DFT results

Q: What does PBEsol give for a V_O^0 center in Ga1 O1 Zr3 (Cmcm) (30 atoms/cell)?
A: The density of states N(E) averaged over approximately EF ± 0.4 eV is 0.680 states/eV per atom.

Task: estimate the r²SCAN result for As1 I6 Mn1 Tl1(11-20) surface (P312) (film 3.7 angstroms in thickness) (remark: doubtful: it includes the strain energy of another functional's geometry).
Answer: specific surface energy 0.10 J/m^2

Q: What does r²SCAN give for As4 Cd4 Ge3 P4 Si1 (P1)?
A: The mean atomic volume is 23.5 Å3/atom.

Q: What does SG4 give for Ta3In (P4/mmm)?
A: The ΘD (elastic) is 295.9 K.

Task: estimate the r²SCAN result for Pd3 Ta1(001) surface (Pmmn) (film 14.5 angstroms in thickness).
Answer: ⟨dNN⟩ 2.704 angstrom, distance between the top and bottom atomic planes of the slab 12.86 angstrom and separation of the closest pair of atoms 2.665 angstrom

Q: What does HSE06 give for a Ge_C center (site 2 of 3) in C3 Ga1 N1 Si3 (Pm) (1 in every 12 substituted)?
A: The theoretical largest energy gap near the Fermi level is 2.990 eV and the theoretical energy separation between the highest filled and lowest empty states is 2.990 eV.

Task: estimate the r²SCAN result for Cu1 Ir1 Mg3 (Cmcm).
Answer: cell parameter a 4.457 angstrom, cell length b 16.38 angstrom, unit-cell edge length c 4.447 angstrom, mass density 6.726 g cm⁻³, ⟨dNN⟩ 2.647 angstrom and separation of the closest pair of atoms 2.633 angstrom

Task: estimate the HSE06 result for Ca1 Ge1 Pt2 Si1 (P4/nmm) (remark: doubtful: it includes the strain energy of another functional's geometry).
Answer: formation energy per atom -0.95 eV per atom

Task: estimate the r2SCAN+D3(BJ) result for Al4 Cl4 S1 Se3 (P3m1).
Answer: C33 28.51 GPa, C44 5.59 GPa, mixing energy relative to AlSCl and AlSeCl in the P3m1 structure 2.109 meV atom⁻¹ and Poisson's ratio νH in the Hill approximation 0.260

Task: estimate the LDA result for ScZn2 (P63/mmc).
Answer: density of states N(E) averaged over approximately EF ± 0.4 eV 0.875 states/eV per atom

Task: estimate the r2SCAN+D4 result for K2Se5 (C2/m).
Answer: theoretical largest energy gap near the Fermi level 0.947 eV and theoretical energy separation between the highest filled and lowest empty states 0.947 eV

Task: estimate the PBEsol result for Mo1 Pd1 Rh7 (Imm2).
Answer: theoretical VBM–CBM gap 0.00 eV

Q: What does HISS give for Ag1 Ba1 S2 Sc1 Se1(110) surface (Cmcm) (film 7.7 angstroms in thickness) (remark: doubtful: it includes the strain energy of another functional's geometry)?
A: The specific surface energy is 0.41 J/m^2.

Q: What does HISS give for a V_P^0 center in Al2 Cs2 O9 P2 (P-1) (45 atoms/cell)?
A: The theoretical energy separation between the highest filled and lowest empty states is 3.565 eV, the net μ_spin per cell is 1 Bohr magnetons and the max. atomic spin moment ms is 0.732 Bohr magnetons.

Q: What does HSE06 give for the (101) surface of WNi3Zn2 (P4/mmm) (5.1 Å film)?
A: The electron work function is 4.24 eV.

Task: estimate the PBEsol+DMFT result for Cd4 Mn1 Se4 Te1 (I-4).
Answer: maximum PM-phase persistent d-shell moment 4.816 Bohr magnetons and highest instantaneous on-site magnetic moment of the d electrons 4.836 Bohr magnetons

Q: What does PET-OMAD-S (machine-learned potential) give for S4 Sn1 Ti1 (P21/c)?
A: The bulk modulus B0 is 86 GPa.

Task: estimate the PBE0 result for Al3 As2 B3 P4 (P3m1).
Answer: theoretical largest energy gap near the Fermi level 1.680 eV and theoretical energy separation between the highest filled and lowest empty states 1.680 eV

Task: estimate the r²SCAN result for a V_Te^0 center (site 2 of 2) in a sheet of Mo2 S1 Se1 Te2 (36 atoms/cell) (remark: doubtful).
Answer: ionization potential (IP) 5.33 eV

Task: estimate the r²SCAN result for a N_i^0 center in C2 Ga1 Hf3 (P63/mmc) (36 atoms/cell).
Answer: density of states N(E) averaged over approximately EF ± 0.4 eV 0.236 states/eV per atom

Q: What does LDA give for Ag1 Ca1 Ga1 Mg1(110) surface (F-43m) (film 12.2 angstroms in thickness)?
A: The theoretical VBM–CBM gap is 0.00 eV.

Task: estimate the vdW-DF result for Al2 Ir1 La1(11-20) surface (R3m) (film 4.4 angstroms in thickness).
Answer: density of states N(E) averaged over approximately EF ± 0.2 eV 0.782 states/eV per atom

Task: estimate the rev-vdW-DF2 result for a Sb_Te center (next to 3 Hf) in Hf1 Se2 Sn1 Te2 (P3m1) (1 in every 8 substituted).
Answer: density of states N(E) averaged over approximately EF ± 0.4 eV 0.408 states/eV per atom

Task: estimate the r²SCAN result for a neutral Sc vacancy (11-fold site) in Sc6Sn2Ge (P31m) (27-atom cell).
Answer: density of states N(E) averaged over approximately EF ± 0.4 eV 1.161 states/eV per atom

Task: estimate the r²SCAN result for an In_Al center in Al4 Co1 Ni2 Pt1 (I4/mmm) (1 in every 16 substituted).
Answer: density of states N(E) averaged over approximately EF ± 0.4 eV 0.348 states/eV per atom, spin polarisation near the Fermi level -6.23 %, net μ_spin per cell 6.079 Bohr magnetons and max. atomic spin moment ms 1.336 Bohr magnetons

Task: estimate the MACE-MPA-0 (machine-learned potential) result for Co3 Fe5 Ta8 V8 (P422).
Answer: polycrystalline transverse sound velocity 2.213 km s⁻¹ and ΘD (elastic) 306.7 K

Q: What does PBEsol+DMFT give for BaMnIrAs2 (I-4m2) (remark: not the ground state)?
A: The maximum PM-phase persistent d-shell moment is 2.810 Bohr magnetons and the highest instantaneous on-site magnetic moment of the d electrons is 3.170 Bohr magnetons.

Q: What does r2SCAN+SOC give for In3 Li1 Na2 Nb3 Rh3 (Imm2)?
A: The theoretical VBM–CBM gap is 0.70 eV.

Task: estimate the PBEsol result for Al3 La2 Si1 Zn4 (C222).
Answer: density of states N(E) averaged over approximately EF ± 0.4 eV 0.282 states/eV per atom

Task: estimate the PBEsol result for Nb6Mo5Cu (Immm).
Answer: mean atomic volume 16.1 Å3/atom

Q: What does r2SCAN+SOC give for a Si_Ge center (site 2 of 3) in Ge4 Ta3 Ti3 (C2) (1 in every 12 substituted)?
A: The density of states N(E) averaged over approximately EF ± 0.4 eV is 0.356 states/eV per atom.

Q: What does HSE06 give for a V_Pt^0 center in Fe1 Ir6 Pt1 (P4/mmm) (32 atoms/cell)?
A: The density of states N(E) averaged over approximately EF ± 0.4 eV is 0.740 states/eV per atom and the max. atomic spin moment ms is 3.684 Bohr magnetons.